Computed values

compound	system	functional	remark	result
h-BN-like layered hexagonal AlN (layers held flat)	εxx = εyy = -2% referred to the wurtzite phase's (0001) plane	DFT-PBEsol	not checked against measurements	relative energy (wurtzite film = 0) 567.5 meV per formula unit
amorphous phase of In-Ga-Zn-O with 5:1:6 cation stoichiometry	O atom (bonded to 2 In and 2 Zn; 3.51 Å from the defect) at an O vacancy (charge +2; the missing O was bonded to 1 In and 3 Zn; nearest metals Zn at 2.0 Å, In at 2.3 Å, Zn at 2.4 Å, Zn at 2.5 Å and In at 3.6 Å)	DFT-r2SCAN	such values missed their lab check; a learned potential made the glass	¹⁷O QCC (C_Q) 1.89 MHz; asymmetry parameter of the nuclear quadrupole interaction 0.55
thermal ALD of Mo on Mo(110) from MoOCl3, then (CH3)3CNH2	doses: 10 Pa for 2 s then 100 Pa for 10 s, with 5 s purges	a mean-field microkinetic model on RPBE//rev-vdW-DF2 (worse than guessing on published processes)	this model missed its lab check; saturation is unsure, as dense layers rebuild the surface; etching; that may be false, as this functional puts deposition too far uphill; etching may be this functional's error	net Mo atom uptake per ALD cycle at 400 °C -2.0 atoms/nm²
pristine Pt(111)	Ru atom (in C5H5Ru; bonded to 5 C, and to 4 Pt of the surface) of the adsorbed product of the step RuCp2 → Ru(C5H5)* + C5H5*, adsorbate coverage of 0.94 per nm²	r2SCAN ΔSCF on r2SCAN+rVV10 geometries	its lab check passed, but had no case like this; the program warned about the relaxation's electronic state; its calibration, in a metal, may not carry over; the product may have lower forms; less sure for a transition metal in a compound	Ru 3d5/2 binding energy (referenced to the Fermi level, calibrated to one measured line) 279.68 eV
low-density a-InGaZnO₄ model with ρ = 4.75 g·cm⁻³	O atom (bonded to 2 Ga and 1 Zn; to 1 In, 2 Ga and 1 Zn without the defect; 2.93 Å from the defect) at an O vacancy (charge 0; the missing O was bonded to 2 In and 1 Zn; nearest metals In at 2.1 Å, In at 2.2 Å, Zn at 2.5 Å, Zn at 2.8 Å and Zn at 3.6 Å)	LAK on r2SCAN geometries	such values missed their lab check; a learned potential made the glass	¹⁷O QCC (C_Q) 4.18 MHz
amorphous SiO2 with 4.1 OH per nm²	reaction O-H* + Hf(MeCp)2Me2 → O-Hf(MeCp)2Me* + CH4 (Hf(MeCp)2Me2 = dimethylbis(methylcyclopentadienyl)hafnium), 1.45 nm² cell, gas at 10 Pa	transition-state theory on ωB97M-V//r2SCAN+rVV10	r2SCAN+rVV10 missed its lab check on sticking probabilities; one patch of a glass that a learned potential made; the slab has a lower form	log10 of net reaction events per site per second at 150 °C, disregarding competing reactions 2.8; log10 of net reaction events per site per second at 250 °C, disregarding competing reactions 1.8; log10 of net reaction events per site per second at 350 °C, disregarding competing reactions 1.2; log10 of net reaction events per site per second at 450 °C, disregarding competing reactions 0.7
gas-phase reaction V(NHtBu)4 → V(NH2)(NHtBu)3 + Me2C=CH2	-	transition-state theory on ωB97M-V//PBE0-D3(BJ)	not checked against measurements	log10 of the high-pressure-limit rate constant in s⁻¹ at 200 °C -19.1; log10 of the high-pressure-limit rate constant in s⁻¹ at 300 °C -13.4; log10 of the high-pressure-limit rate constant in s⁻¹ at 400 °C -9.4
antiparallel bilayer HfSe₂ with eclipsed interfacial anions (AbC CbA stacking)	under +2% biaxial strain, stacking listed bottom to top, anions in uppercase	optB86b-vdW	not checked against measurements; sensitive to the choice of valence shells	energy referenced to the AbC AcB stacking order 69.34 meV per unit cell; vdW gap d_vdW (atomic plane to atomic plane) 3.643 angstrom
bixbyite In₂O₃	complex formed by Ge at the In position and C at the O position (Ge_In–C_O), charge +3, C1 symmetry, local vibrational mode: the 4th highest of 4	DFT-r2SCAN	-	fraction of the mode's kinetic energy localized on the defect's C atom 0.56; kinetic energy fraction of the mode localized on an O atom near the defect 0.15; modal KE fraction (O neighbour, 1.28 Å from defect C) 0.12; modal KE fraction (O neighbour, 1.29 Å from defect C) 0.06; angular deviation from ⟨110⟩ of the motion of the carbon atom in the defect 8 degrees
a 2-atom Ru cluster on TiN(111), with a full layer of NH in the places of the next N	unreacted with the surface	DFT-PBEsol	the same calculation in r2SCAN+rVV10 missed its lab check; rests on an intact structure that is metastable against reacting with the surface; an idealized termination	energy of the heaped or upright form less the flat-lying form -0.19 eV
aminated monoclinic HfO2(001), with 3.8 bridging NH2 and 3.8 bridging OH per nm²	band of the symmetric N-H stretch of NH2 bonded to two Hf (4 modes per cell), lateral cell size 1.1 nm²	DFT-PBEsol	not checked against measurements; rough, from few k-points	integrated IR absorption intensity per cell, summed over both in-plane polarisations 1.0 km/mol
2L MoS₂ (parallel, AbA/AbA)	compressive normal stress of 8 GPa across the layers, letters run bottom to top, capital letters denote anions	rev-vdW-DF2	not checked against measurements; sensitive to the choice of valence shells	energy (enthalpy) difference with respect to the AbA BcB configuration 325.35 meV per unit cell; vdW gap d_vdW (atomic plane to atomic plane) 3.118 angstrom